* amorphous GaZnO_x (Ga/Zn = 2/1), O atom (bonded to 2 Ga and 1 Zn; 3.00 Å from the defect) at an O vacancy (charge 0; the missing O was bonded to 2 Ga and 1 Zn; nearest metals Ga at 1.4 Å, Ga at 1.7 Å, Zn at 2.1 Å, Ga at 3.5 Å and Ga at 3.8 Å): DFT-r2SCAN (remark: not checked against measurements; a learned potential made the glass; with the core hole its sign may differ) initial-state O 1s core-level shift (CLS) from the mean O binding energy in the defect-free film -0.35 eV, initial-state O 1s core-level binding energy shift relative to the same atom in the defect-free structure -0.06 eV
* hydroxylated monoclinic ZrO2(001), with 7.5 bridging OH per nm², band of the bend of OH bonded to two Zr (the 2nd highest in wavenumber of 4 such; one mode per cell) at the reacting site after the step O-H* + MoO2Cl2 → O-MoO2Cl* + HCl, 1.1 nm² cell: rev-vdW-DF2 (remark: such values missed their lab check in r2SCAN+rVV10; the product may have lower forms) wave number (harmonic) 1069 cm^-1
* amorphous phase of In-Ga-Zn-O with 2:3:1 cation stoichiometry, In atom (bonded to 6 O; 3.89 Å from the defect) at an O vacancy holding one H (charge +1; as H on metal; the missing O was bonded to 1 In, 2 Ga and 1 Zn; nearest metals Ga at 1.8 Å, Zn at 2.2 Å, In at 2.4 Å, Ga at 3.1 Å and Zn at 3.5 Å): DFT-r2SCAN (remark: not checked against measurements; a learned potential made the glass; includes a lasting rearrangement of the glass; without the cell's charged background, about 0.2 eV higher per unit of positive charge; with the core hole its sign may differ) initial-state In 1s core-level shift (CLS) from the mean In binding energy in the defect-free film -0.38 eV, initial-state In 1s core-level binding energy shift relative to the same atom in the defect-free structure -0.12 eV
* reaction NiCp(NO)(g) + Al(CH3)3(g) → NiAl(s) + CpH(g) + CO(g) + 1/2 N2(g) + 2 CH4(g): r²SCAN+rVV10//rev-vdW-DF2 (remark: this method missed its lab check, putting depositions too far uphill) ΔE_elec of reaction -3.08 eV, reaction Gibbs energy at 200 °C with all gaseous species at partial pressures of 1 bar -4.52 eV, reaction Gibbs energy at 300 °C with all gaseous species at partial pressures of 1 bar -4.80 eV, reaction Gibbs energy at 400 °C with all gaseous species at partial pressures of 1 bar -5.07 eV
* CH2NCH adsorbate on Ni2Al3(10-11), Al-terminated: r²SCAN+rVV10//rev-vdW-DF2 (remark: the same calculation in rev-vdW-DF2 missed its lab check) formation energy taking CH4(g), NH3(g) and H2(g) as reference states 2.14 eV
* glassy ZrSiO4, reaction Si-O + NH3 → Si-NH2 + H-O of one molecule with one Si-O bond, scission of one typical 1.64 Å bond, first shell of attacked Si: 4 O, of departing O: 1 Si + 2 Zr, O-centered angles involving this bond 113° and 132°: rev-vdW-DF2 on r²SCAN+rVV10 geometries (remark: barely checked against measurements; a learned potential made the glass; other bonds change too; probably about 0.2 eV too low, to judge by coupled cluster on molecules; the search is unsure in glasses with a metal) barrier height ΔE‡ relative to the infinitely separated molecule and glass 2.13 eV
* N dopant at the O site of amorphous Ga-Zn-O with cation ratio Ga:Zn = 1:5, on a fourfold-coordinated O site with Zn neighbors at 1.93, 1.95, 1.95 and 2.02 Å in the defect-free host: DFT-r2SCAN (remark: a learned potential made the glass; not checked against measurements, and a related check on crystals missed; one site in one model) O vacancy filling energy relative to ½N2 (q = +2 empty, q = -1 filled, EF at the CBM, negative if exothermic) -1.27 eV
* F-covered Au(100) at a coverage of 3.0 F atoms/nm², starting from the clean surface, reaction F(g) → F(surface), surface unit cell of 1.34 nm²: rev-vdW-DF2//r²SCAN+rVV10 (remark: r2SCAN+rVV10 missed its lab check) mean differential reaction energy over the range from zero to this coverage -3.17 eV
* ScAl (Pm-3m), Ru migration by the vacancy mechanism, on Al's site, paired with a vacancy of Al: PBEsol on r²SCAN geometries (remark: not checked against measurements) binding energy of the solute–vacancy pair (positive values mean binding) 0.14 eV
* bare InAs(110), reaction ZnEt2 → ZnEt* + Et* (dissociative adsorption), 1.57 nm² cell: r²SCAN+rVV10 transition-state Bader charge of the reacting In atom 0.86 e, transition-state Bader charge of the reacting As atom -0.90 e, transition-state Bader charge of the reacting Zn atom 0.77 e, transition-state Bader charge of the reacting C atom -0.40 e
* diffusion of the pair of substitutional P and a vacancy on Si sites along the Σ5 (310)[001] symmetric tilt grain boundary in fluorite CoSi2: DFT-PBEsol (remark: not checked against measurements) defect segregation energy, E_seg, from the CoSi2 bulk to the boundary (negative for attraction) -1.74 eV
* amorphous GaZnO_x (Ga/Zn = 5/1), Ga atom (bonded to 5 O; 3.71 Å from the defect) at an O vacancy (charge +2; the missing O was bonded to 3 Ga; nearest metals Ga at 1.5 Å, Ga at 2.0 Å, Ga at 2.8 Å, Ga at 3.0 Å and Ga at 3.4 Å): HSE06 on r²SCAN geometries (remark: such values missed their lab check; a learned potential made the glass) C_Q (e²qQ/h) of ⁷¹Ga 20.0 MHz
* HfO2 (Pca21), Mg on Hf's site next to Si on Hf's site, charge -3, spin 1/2, about C1 symmetry, nucleus: Hf with 7 O at 2.08 to 2.21 Å, 3.3 Å from the atom with the most spin: PBEsol on HSE06 geometries (remark: the electron may be partly the host's own; the isotropic part lacks core polarization) A_iso(¹⁷⁷Hf) 10.5 MHz, ¹⁷⁷Hf anisotropic hyperfine parameter b (A∥ = a + 2b) 0.76 MHz
* non-crystalline InGaZnO4, H atom (neighbours Zn at 1.68 Å (which has 3 O), In at 1.98 Å (6 O); nearest O at 2.41 and 2.74 Å) at an O vacancy with one H 4.1 Å away (charge 0; as H on metal; the missing O was bonded to 2 In, 1 Ga and 1 Zn; the metals nearest to the vacant site are In at 1.9 Å, In at 2.1 Å, Zn at 2.2 Å, Ga at 3.3 Å and Ga at 3.4 Å): DFT-r2SCAN (remark: a learned potential made the glass; it may ionize in a larger cell; this form is never the stable one in HSE06) s contribution to the local spin moment in the PAW sphere 0.004 electrons
* reaction of Ga(C2H5)2F with HF to form Ga(C2H5)F2 and C2H6 in the gas phase: r²SCAN-D4//ωB97X-D3(BJ) reaction enthalpy ΔHr (298 K) -112.6 kJ mol⁻¹
* monolayer MoSe2 with an adsorbed Mg_6 cluster, without surface reaction: rev-vdW-DF2 (remark: the same calculation in r2SCAN+rVV10 missed its lab check; a larger cell may hold a lower, longer shape; rests on an intact structure that is metastable against reacting with the surface) ΔE(upright or heaped − flat-lying) 0.27 eV
* c-indium(III) oxide, Mg substitutional on In (Mg_In), In site with O coordination number 6 and average bond distance 2.19 Å, supercell moment 1 μB for charge 0, 0 μB for charge -1, metastable atomic arrangement for charge -1: DFT-r2SCAN (remark: the same atoms are lower as another defect; the host also self-traps holes; from an extrapolated curve; such barriers missed their lab check, and real ones can be far lower) classical barrier for hole capture at charge state -1 (configuration-coordinate diagram) 0.02 eV, Marcus barrier for hole capture in charge state -1 0.06 eV
* cubic trinickel silicide (Pm-3m), solute Zn atoms, rich limits from the elemental reference phases or the onset of spontaneous vacancy formation, neglecting secondary compound phases: DFT-r2SCAN (remark: not checked against measurements) equilibrium activation energy for diffusion by the interstitial mechanism, relative to its most stable site (Ni-rich limit) 5.14 eV, equilibrium activation energy for diffusion by the interstitial mechanism, relative to its most stable site (Si-rich limit) 4.91 eV
* CH on the Al/Cu-terminated (101) facet of the θ phase of CuAl2: rev-vdW-DF2 net charge of the adsorbed species by Bader analysis -1.97 e, Δφ on adsorption at 1.41 nm² per adsorbate -0.07 eV, wavenumber of the stiffest harmonic adsorbate mode 2896 cm^-1
* bare β-Ga2O3(010), ordered monolayer of the amine C6H7N (R-NH2 → RNH2*, R = phenyl), 2.91 molecules per nm², 2 per cell: BEEF-vdW on rev-vdW-DF2 geometries (remark: not checked against measurements; the uncoated surface has a lower, rebuilt form) average reaction energy per adsorbate (uncoated surface and gas as reference, negative = favourable) -1.39 eV
* 2H-aluminum nitride, vacancy–Si complex (V_Al–Si_Al), charge +1, spin 3/2, about C1 symmetry, nucleus: Al with 4 N at 1.86 to 1.92 Å, 4.6 Å from the atom with the most spin: DFT-HSE06 (remark: the ground state is unsure; the isotropic part lacks core polarization) smallest-magnitude principal value of the ²⁷Al hyperfine tensor -9.14 MHz, intermediate-magnitude principal component of A(²⁷Al) -10.1 MHz, aluminum-27 A-tensor principal value with the largest magnitude -10.2 MHz
* bare NiO(100), etch step *OH + *OH → *O + H2O(g) (H2O forming from OH and a neighbouring OH; once the site has reacted with 2 HBr), 1.38 nm² cell: transition-state theory on ωB97M-V//r²SCAN+rVV10 (remark: not checked against measurements; no Hubbard U; the initial surface may have a lower form) log10 of the rate coefficient for barrier crossing in s⁻¹ at 25 °C -22.0, log10 of the rate coefficient for barrier crossing in s⁻¹ at 250 °C -6.9, log10 of the rate coefficient for barrier crossing in s⁻¹ at 600 °C 1.1
* MoSe2 (2H polytype, P63/mmc) containing 3.2×10²⁰ P atoms per cm³ on 1% of its Se lattice sites, ordered uncharged dopants in a bulk layered crystal, r2SCAN+rVV10-optimized lattice of the undoped material, spin-orbit effects ignored: LAK on r²SCAN+rVV10 geometries (remark: not checked against measurements) net magnetic moment per dopant 0.20 μB, on-site magnetic moment of phosphorus 0.02 μB, magnetic moment on the ligands of P 0.07 μB
* β-Si3N4(0001) with 6.0 NH2/nm² and 6.0 NH/nm², band of the C-H stretch of CH2 bonded to C and N (the higher in wavenumber of 2 such; one mode per cell) at the reacting site before the step N-Hf(NH2)(NEtMe)2* + NH3 → N-Hf(NH2)2(NEtMe)* + HNEtMe (earlier: Hf(NEtMe)4 binds at N-H and loses NEtMe as HNEtMe, then NH3 replaces the grafted group's NEtMe with NH2, releasing HNEtMe), 1.5 nm² supercell: r²SCAN+rVV10 (remark: such values missed their lab check in r2SCAN+rVV10) wave number (harmonic) 3019 cm^-1, Morse estimate of the anharmonic vibrational wave number 2880 cm^-1, harmonic frequency ω of the deuterated analog (D for H) 2230 cm^-1